DFT results

A sheet of WSSe [P3m1] (4 layers) was studied in PET-OMat-S+D3(BJ) (machine-learned potential), where its cleaving energy equals 0.60 J m-2.

Within PBE+D3(BJ), a 2D sheet of ordered Cd0.5Hg0.5Br2 [C2/m] (2 layers) is found to have an EA of 4.92 eV.

Within PBEsol, cubic BSb is found to have a highest Γ-point phonon frequency of the simulation cell of 629.8 cm⁻¹.

Within revTPSS, a Bi substitutional on Si (next to 3 Ge, 3 Mo, 2 Si and 2 W) in WMo3Ge4Si4 [P4mm] (1 in 8) (remark: doubtful: it includes the strain energy of another functional's geometry) is found to have a substitution energy E_sub of 3.44 eV.

Within PBEsol, a (0001) slab of Nb3Te4 [P63/m] (7.2 Å film) is found to have an E_surf of 0.97 J m-2.

A 2D sheet of ordered FeS0.5Se0.5 [P4mm] (1 layer) was studied in LDA, where its electronic DOS in a window of about ±0.2 eV centered on the Fermi energy equals 0.615 states/eV per atom.

Within PBEsol, Mg2SnO4 [Pbam] is found to have a cell length a of 5.168 Å, a b of 9.826 Å, a c of 3.076 Å, a ρ of 4.919 g cm⁻³, an average distance from each atom to its closest neighbor of 2.035 Å and a closest atom–atom distance of 2.007 Å. Measurements on Mg2SnO4 (Fd-3m) find a density of 4.74 g/cm³.

The (11-20) surface of hcp Ru [P63/mmc] (4.1 Å film) was studied in PBE, where its work function equals 4.44 eV. When Ru (P63/mmc) is measured, the work function is 4.6 eV (polycrystal).

Within r2SCAN, the (010) surface of SnGeO4 [Cmmm] (6.6 Å film) is found to have an EA of 6.21 eV.

A (11-20) thin film of NaCrSe2 (about 8 Å thick (on the ordered crystal's own axes), with Cu for the outermost Na) was studied in PBE, where its average distance from each atom to its closest neighbor equals 2.422 Å, its thickness excluding van der Waals radii equals 6.176 Å and its nearest-neighbour distance from a substitution site to the rest of the slab equals 2.300 Å.

Within PBEsol, the (010) surface of SiO2 [Pna21] (10.6 Å film) is found to have an average distance from each atom to its closest neighbor of 1.596 Å, a distance between the top and bottom atomic planes of the slab of 9.472 Å and a closest atom–atom distance of 1.520 Å.

Within PBE, the (0001) surface of FeCo2 [P-3m1] (18.5 Å film) is found to have a work function of 4.99 eV.

A Sn substitutional on Si in alpha-WSi2 (1 in 18) was studied in rSCAN (remark: doubtful: it includes the strain energy of another functional's geometry), where its substitution energy E_sub equals 2.29 eV.

Within PBE, a (10-10) slab of Ta2VC3 [P-3m1] (8.1 Å film) is found to have an E_surf of 3.19 J m-2.

Within r2SCAN, a 2D sheet of orthorhombic PbO (3 layers) is found to have an IP of 4.90 eV.

Within rSCAN, Ga4TeSeS2 [Pm] is found to have an E_form of -0.58 eV atom⁻¹.